DFT results

Formula  Space group  Case  Theory  Remark  Result
rutile TiO2  P42/mnm  Al on Ti's site next to Mg on Ti's site, charge 0, spin 1/2, about C1 symmetry, nucleus: Ti with 6 O at 1.80 to 2.11 Å, 3.93 Å from the atom with the most spin  r2SCAN on HSE06 geometries  a lower, rearranged state exists  net spin on the atom (in its Voronoi cell) -0.001 electrons
tetragonal SrTiO3  I4/mcm  Tc on Ti's site, charge +2, spin 1/2, about C1 symmetry, nucleus: Ti with 6 O at 1.89 to 2.01 Å, 3.94 Å from the atom with the most spin  DD-PBE0 on HSE06 geometries  some of the distortion may be the host's own  net spin on the atom (in its Voronoi cell) 0.005 electrons
zinc-blende GaP  F-43m  Ti on Ga's site, charge -1, spin 1, about Td symmetry, nucleus: Ga with 4 P at 2.35 to 2.36 Å, 7.72 Å from the atom with the most spin, mean of 12 alike  r2SCAN on HSE06 geometries  -  net spin on the atom (in its Voronoi cell) 0.001 electrons
monoclinic ZrO2  No. 14  complex formed by a vacant oxygen site and a germanium dopant on a zirconium site (Va_{O}–Ge_{Zr}), charge -1, spin 1/2, on the O site with 3 Zr at a mean 2.09 Å, about C1 symmetry, nucleus: Zr with 6 O at 2.04 to 2.28 Å, 2.89 Å from the atom with the most spin  PBEsol on HSE06 geometries  -  net spin on the atom (in its Voronoi cell) 0.165 electrons
Si-I  -  complex formed by interstitial fluorine and substitutional tellurium (F_{i}–Te_{Si}), charge 0, spin 1/2, about C3v symmetry, nucleus: Si with 4 Si at 2.35 to 2.36 Å, 3.68 Å from the atom with the most spin, mean of 6 alike  PBEsol on HSE06 geometries  the cell is far too small for this state; sensitive to the k-mesh  net spin on the atom (in its Voronoi cell) 0.011 electrons
ZrHfO4  No. 7  complex formed by an yttrium dopant on a hafnium site and a fluorine dopant on an oxygen site (Y_{Hf}–F_{O}), polar orthorhombic phase, Hf and Zr in alternate (001) planes, charge -1, spin 1/2, on the O site with 1 Hf and 2 Zr at a mean 2.11 Å, about C1 symmetry, nucleus: Zr with 6 O at 2.11 to 2.39 Å and 1 F at 2.18 Å, with the most spin  HSE06  this charge is never the stable one  net spin on the atom (in its Voronoi cell) 0.440 electrons; net s spin on the atom (in its PAW sphere) 0.036 electrons; net p spin on the atom (in its PAW sphere) -0.001 electrons; net d spin on the atom (in its PAW sphere) 0.331 electrons; net f spin on the atom (in its PAW sphere) 0.001 electrons
h-BN  -  complex formed by a silicon dopant on a boron site and a carbon dopant on a nitrogen site (Si_{B}–C_{N}), at the measured lattice, charge +1, spin 1/2, about Cs symmetry, nucleus: Si with 3 N at 1.67 to 1.94 Å and 1 C at 1.74 Å, part of the defect, 1.74 Å from the atom with the most spin  r2SCAN on HSE06 geometries  -  net spin on the atom (in its Voronoi cell) 0.021 electrons
2H-AlN  -  zirconium dopant on an aluminum site (Zr_{Al}), charge -1, spin 1, about C3v symmetry, nucleus: Zr with 5 N at 2.14 to 2.66 Å, part of the defect and with the most spin  PBEsol on HSE06 geometries  -  net spin on the atom (in its Voronoi cell) 0.956 electrons
4H-SiC  P63mc  Al on Si's site next to Ge on Si's site, 4H polytype, charge 0, spin 1/2, on the hexagonal site of Si and the hexagonal site of Si, about C1 symmetry, nucleus: Si with 4 C at 1.88 to 1.89 Å, 7.88 Å from the atom with the most spin  r2SCAN on HSE06 geometries  probably depends on the cell's size  net spin on the atom (in its Voronoi cell) 0.005 electrons
HfSiO4  No. 141  complex formed by interstitial hydrogen and a fluorine dopant on an oxygen site (H_{i}–F_{O}), charge -1, spin 1/2, about C1 symmetry, nucleus: F with 1 Si at 1.98 Å, 1 H at 2.03 Å and 2 Hf at 2.25 to 2.26 Å, part of the defect, 2.26 Å from the atom with the most spin  HSE06  this charge is never the stable one  net spin on the atom (in its Voronoi cell) 0.028 electrons; net p spin on the atom (in its PAW sphere) 0.002 electrons
monoclinic HfO2  No. 14  complex formed by a sulfur dopant on an oxygen site and a lanthanum dopant on a hafnium site (S_{O}–La_{Hf}), charge 0, spin 1/2, on the O site with 3 Hf at a mean 2.08 Å, about C1 symmetry, nucleus: La with 6 O at 2.24 to 2.45 Å and 1 S at 2.94 Å, part of the defect, 2.94 Å from the atom with the most spin  HSE06  this charge is never the stable one  net spin on the atom (in its Voronoi cell) 0.025 electrons; net s spin on the atom (in its PAW sphere) 0.001 electrons; net p spin on the atom (in its PAW sphere) 0.006 electrons; net d spin on the atom (in its PAW sphere) 0.007 electrons; net f spin on the atom (in its PAW sphere) 0.003 electrons
cubic Y2O3  -  complex formed by a zirconium dopant on an yttrium site and a silicon dopant on an yttrium site (Zr_{Y}–Si_{Y}), charge +1, spin 1/2, on the Y site with 6 O at a mean 2.28 Å and the Y site with 6 O at a mean 2.28 Å, about C1 symmetry, nucleus: Si with 4 O at 1.66 to 1.69 Å, part of the defect, 3.84 Å from the atom with the most spin  r2SCAN on HSE06 geometries  this charge is never the stable one  net spin on the atom (in its Voronoi cell) 0.006 electrons
sapphire (Al2O3)  -  complex formed by a nitrogen dopant on an oxygen site and a hafnium dopant on an aluminum site (N_{O}–Hf_{Al}), charge -1, spin 1/2, about C1 symmetry, nucleus: Hf with 1 N at 2.05 Å and 5 O at 2.06 to 2.21 Å, part of the defect and with the most spin  HSE06  -  net spin on the atom (in its Voronoi cell) 0.636 electrons; net s spin on the atom (in its PAW sphere) 0.004 electrons; net p spin on the atom (in its PAW sphere) 0.006 electrons; net d spin on the atom (in its PAW sphere) 0.601 electrons
ZB GaAs  -  complex formed by a vacant arsenic site and a zinc dopant on a gallium site (Va_{As}–Zn_{Ga}), charge -1, spin 1/2, about Cs symmetry, nucleus: Ga with 3 As at 2.51 to 2.64 Å and 1 Ga at 2.88 Å, 3.55 Å from the atom with the most spin, mean of 2 alike  r2SCAN on HSE06 geometries  this charge is never the stable one  net spin on the atom (in its Voronoi cell) 0.041 electrons
beta-Si3N4  No. 176  iridium dopant on a silicon site (Ir_{Si}), charge -2, spin 1/2, about C1 symmetry, nucleus: Si with 4 N at 1.66 to 1.78 Å, 2.78 Å from the atom with the most spin  HSE06  the ground state is unsure  net spin on the atom (in its Voronoi cell) 0.032 electrons; net s spin on the atom (in its PAW sphere) -0.001 electrons; net p spin on the atom (in its PAW sphere) 0.002 electrons; net d spin on the atom (in its PAW sphere) 0.008 electrons
zinc-blende SiGe  -  palladium dopant on a silicon site (Pd_{Si}), an ordered alloy, charge -1, spin 1/2, about C1 symmetry, nucleus: Ge with 4 Si at 2.40 Å, 5.96 Å from the atom with the most spin  HSE06  not the lowest state that a search found; the ground state is unsure; sensitive to the k-mesh  net spin on the atom (in its Voronoi cell) 0.028 electrons; net s spin on the atom (in its PAW sphere) 0.004 electrons; net p spin on the atom (in its PAW sphere) 0.013 electrons; net d spin on the atom (in its PAW sphere) 0.001 electrons